Simulation summary

When the reaction [C8H17S]* + Ru(EtCp)2 → EtCp* + [C8H17S]Ru(EtCp) (Ru(EtCp)2 = bis(ethylcyclopentadienyl)ruthenium) at a full inhibitor layer of 1-octanethiol (bound by OctSH → C8H17S* + ½ H2; 5.7 per nm²) on clean ruthenium (0001) surface (A = 1.57 nm², P = 10 Pa) is calculated with transition-state theory on rev-vdW-DF2//r2SCAN+rVV10 (remark: not checked against measurements; an inhibitor lifts off the surface, over an unknown barrier; from a constrained structure, not a true saddle; with estimated vibrations), the Arrhenius parameter E_a for the rate constant from the adsorbed state at 250 °C is 8.03 eV, the log10 of the rate constant from the adsorbed state in s⁻¹ at 250 °C is -64.5 and the log10 of the fraction of impinging molecules that react at 250 °C is -80.3.
When the reaction O-H* + GaCl3 → O-GaCl2* + HCl at a full inhibitor layer of (dimethylamino)trimethylsilane (bound by SiMe3(NMe2) + H* → SiC3H9* + C2H7N; 2.8 per nm²) on amorphous SiO₂ with 4.1 OH/nm² (A = 1.45 nm², P = 10 Pa) is calculated with transition-state theory on ωB97M-V//r2SCAN+rVV10 (remark: not checked against measurements; includes a rearrangement of the surface; one patch of a glass that a learned potential made; the slab has a lower form; with estimated vibrations), the Arrhenius parameter E_a for the rate constant from the adsorbed state at 250 °C is 0.74 eV, the log10 of the rate constant from the adsorbed state in s⁻¹ at 250 °C is 5.9, the log10 of the backward rate constant (s⁻¹) at 250 °C is 10.3 and the log10 of the fraction of impinging molecules that react at 250 °C is -5.4.